{"compound": "SnSi2CGe2", "space_group": "I-4m2", "method": "r2SCAN", "remark": "without LO-TO splitting", "maximum zone-center phonon frequency (no LO-TO splitting) [cm-1]": 528}
{"compound": "orthorhombic AgCu₄Pt₄Ti", "space_group": "Pmmm, #47", "system": "(100)-plane biaxial strain: -3%", "method": "r2SCAN", "remark": "without LO-TO splitting", "maximum zone-center phonon frequency (no LO-TO splitting) [cm-1]": 272}